Calculated properties

Crystal; Symmetry; Case; Functional; Remark; Result; expt.
Pb2CdSnSe4; R-3m; -; HSE06 hybrid DFT; -; electron effective mass 0.15 electron masses; -
IrIn₂; Fm-3m; same cell size and shape as IrPb₂; MACE-MPA-0 (machine-learned potential); -; bulk modulus 38 GPa; -
MgNiN; P4/mmm; -; WC; -; calculated band gap 0.0 eV; -
BaCuO6I; P312; -; DFT (PBEsol); -; volume 15 Å³ per atom; -
fluorite-type SrCl2; Fm-3m; -; r2SCAN+D3(BJ); -; calculated smallest direct gap 5.984 eV; band gap = 7.5 eV
MoFe₂Ni₅; I4/mmm; -; r2SCAN meta-GGA; doubtful; "transverse speed of sound in a polycrystal 3.100 km/s; elastic Debye temperature 458.5 K"; -
Nb₂Co₂GaSb; I-42d; -; r2SCAN0; -; calculated band gap 2.0 eV; -
cubic perovskite BaMoO₃; -; -; PBEsol+SOC; -; density of states within about 0.2 eV of the Fermi level 0.382 states/eV per atom; -
LuSc₅Se₄P₄; P-1; -; r2SCAN meta-GGA; -; formation energy -1.6 eV per atom; -
Fe₂NiSn; P4/mmm; same cell size and shape as Ir₂NiSn; LDA+SOC; -; magnetic moment 1.2 μB per atom; -
AuInS₂; P4₂/m; (001) plane strained biaxially by -0.5%; r2SCANh; -; calculated band gap 3.7 eV; -
C₅H₁₃Cl₃N₂Zn; P2₁; at 8 gigapascals; TASK; -; calculated band gap 7.4 eV; -
CrIr₅As; P4/mmm; -; PET-OMat-S (machine-learned potential); -; "shear modulus (Hill average) 124.2 GPa; Young's modulus (Hill average) 317.4 GPa; elastic constant C11 438.0 GPa; elastic constant C12 186.7 GPa; elastic constant C13 176.7 GPa; elastic constant C33 261.6 GPa"; -
HfTa3Zr4; Cmmm; -; r2SCAN meta-GGA; -; density of states within about 0.2 eV of the Fermi level 1.416 states/eV per atom; -
Ga4Al4Se7S; P3m1; +1.5% biaxial strain in the (0001) plane; rVV10; -; volume 26 Å³ per atom; -
C₄F₁₂O₅Sb₂; C2/c; at 2 gigapascals; DD-PBE0; -; calculated smallest direct gap 9.112 eV; -
ZrSn₃S₇Te; P3m1; -; rSCAN; -; density of states within about 0.4 eV of the Fermi level 0.168 states/eV per atom; -
C₇H₁₀O₅; P2₁; -; HSE06+D3(BJ); -; calculated smallest direct gap 6.472 eV; -
V5W2; I4/mmm; -; r2SCAN meta-GGA; -; density of states within about 0.2 eV of the Fermi level 1.198 states/eV per atom; -
RbTaO3; Pm-3m; -; vdW-DF3-opt1; -; calculated smallest direct gap 2.505 eV; -
Ni₂PdAl; P4/mmm; -; DFT-LDA; -; magnetic moment 0.0 μB per atom; -
ZrMn₂Zn₃; P4/mmm; (001) plane strained biaxially by -3%; r2SCAN meta-GGA; -; volume 15 Å³ per atom; -
ordered Sn₁.₅Ge₃.₅C; Cm; -; r2SCAN meta-GGA; -; mean distance from the C site to its 4 nearest neighbours 2.072 Å; -
Ge₃As₂Sb; C2/m; (001) plane strained biaxially by +3%; rev-vdW-DF2; -; volume 26 Å³ per atom; -